Simulation summary

crystal	space group	system	theory	remark	result	measured
rhombohedral InGeTe	R-3m, rhombohedral	aluminum-for-indium substitution (Al_In), substituted fraction x = 1/8	vdW-DF2	-	ΔE_sub -0.58 eV	-
tetragonal HgCuAgSiSe4	I-4, tetragonal	gold-for-mercury substitution (Au_Hg), substituted fraction x = 1/4	r2SCAN	-	calculated gap between the highest occupied and lowest unoccupied levels 0.000 eV	-
La2GeS5	Pbam	(100) surface, 3.9 Å film	r2SCAN	-	mean nearest-neighbour distance 2.611 angstrom; film thickness measured between the outermost atomic centers 3.040 angstrom; minimum nearest-neighbour distance 2.407 angstrom	-
Li9Mg2CoO3	P-3m1	-	PET-OMat-S (machine-learned potential)	-	Debye temperature from elastic constants 463.9 K	-
monoclinic ScSeS	C2/m, monoclinic	(001)-oriented surface, 20.2-Å-thick slab	TM	-	ionization energy 5.10 eV	-
orthorhombic Al8Ir2V	Immm, orthorhombic	-	r2SCAN+SOC	-	mean atomic volume 14.9 Å³/atom	-
monoclinic ZnCaBa	C2/m, monoclinic	-	PET-MAD-S 1.6 (machine-learned potential)	without LO-TO splitting	highest optical phonon frequency at Γ 193 cm-1	-
orthorhombic La2Sb	Pnma, orthorhombic	(100)-oriented surface, 10.3-Å-thick slab	HSE06	doubtful: it includes the strain energy of another functional's geometry	E_surf 0.93 J/m²	-
In5GaSb6	C2	(100) surface, 6.8 Å film	HSE06	-	calculated minimum vertical band gap 0.774 eV	-
D022 Pd3Nb	I4/mmm, tetragonal	titanium-for-palladium substitution (Ti_Pd) (site 2 of 2), substituted fraction x = 1/27	r2SCAN	-	DOS near E_F (about ±0.4 eV) 0.623 states/eV per atom	-
alpha-RuI3	R-3, rhombohedral	-	r2SCAN+rVV10+SOC	doubtful: it includes the strain energy of another functional's geometry	enthalpy of formation -0.44 eV atom⁻¹	RuI3 (phase not stated): formation enthalpy -65.7 kJ/mol (298 K)
orthorhombic MgB7	Imma, orthorhombic	yttrium-for-magnesium substitution (Y_Mg) (12-fold site), substituted fraction x = 1/4	PET-OMAD-S+D3(BJ) (machine-learned potential)	-	ΔE_sub -0.30 eV	-
hexagonal AgNi2Co3	P-6m2, hexagonal	-	r2SCAN	-	magnetic moment per atom 1.13 Bohr magnetons per atom	-
orthorhombic RhMg4Ca	Pmma, orthorhombic	neutral magnesium vacancy defect (Vac_Mg) (5-fold site), 24-atom supercell, referenced to the pure elements	OFR2	doubtful: it includes the strain energy of another functional's geometry	energy of formation 1.47 eV	-
Mg2ScZn	I4/mmm	-	r2SCAN	-	length of lattice vector a 4.566 angstrom; c-axis length 15.50 angstrom	-
cubic IrFeTa6	Pm-3, cubic	-	AM05	doubtful: it includes the strain energy of another functional's geometry	enthalpy of formation -0.27 eV atom⁻¹	-